{"compound": "FeCo₃N (iron cobalt nitride)", "space_group": "Pm-3m", "system": "[110] axis strained uniaxially by +2.4%", "method": "LDA", "strain energy [meV atom⁻¹]": 4.840, "uniaxial stress (+ tensile, − compressive) [GPa]": 6.688}
{"compound": "GdAgS2", "space_group": "I41md", "method": "r2SCAN", "orientationally averaged effective hole mass (harmonic average) [mₑ]": 0.570, "maximum atom-resolved spin moment [μ_B]": 6.947}
{"compound": "Zr2TiCo3Cu6", "space_group": "Cmcm", "method": "r2SCAN+rVV10", "remark": "doubtful: it includes the strain energy of another functional's geometry", "energy per atom referenced to the Fmmm atomic arrangement [meV atom⁻¹]": -2.056}
{"compound": "Sb3AsN12", "space_group": "R3m", "method": "r2SCAN+rVV10", "ρ_calc [g/cm^3]": 3.987, "mean NN distance [Å]": 1.762, "lattice parameter along the a axis [Å]": 6.226, "cell length c [Å]": 22.64, "⟨d⟩ from the N site to its 3 NNs [Å]": 1.872}